Calculated properties

formula	system	functional	remark	isotropic hyperfine constant a(²⁹Si) [MHz]	anisotropic HF interaction constant b for ²⁹Si (defined by A∥ = a + 2b) [MHz]
4H-SiC	complex of a substitutional beryllium impurity at the silicon site and a substitutional beryllium impurity at the silicon site, 4H polytype, charge -1, spin 1/2, on the hexagonal site of Si and the hexagonal site of Si, about C1 symmetry, nucleus: Si with 4 C at 1.84 to 1.93 Å, 1.87 Å from the atom with the most spin	HSE06 hybrid DFT	the isotropic part lacks core polarization	25.8	-0.97